HSE06 hybrid DFT run on NbSr2N3 in C2/c finished: cell volume per atom = 18 A^3/atom
PET-OMat-S (machine-learned potential) run on InNiPtMg in F-43m, P = 6 GPa finished: cell volume per atom = 15 A^3/atom
r2SCAN meta-GGA run on ZnIr2Hf2 in P4/mbm finished: cell volume per atom = 18 A^3/atom
DFT (PBEsol) run on Sr3WO6 in C2/m finished: cell volume per atom = 15 A^3/atom